Nb (space group Im-3m), +1.5% biaxial strain in the (001) plane by EAM (force field) → E_strain 5.179 meV atom⁻¹, average in-plane normal stress (+ tensile, − compressive) 2.890 GPa
gamma titanium aluminide, (001) biaxial strain, ε = +1.5% by PET-MAD-S 1.6 (machine-learned potential) → E_strain 3.421 meV atom⁻¹, average in-plane normal stress (+ tensile, − compressive) 2.248 GPa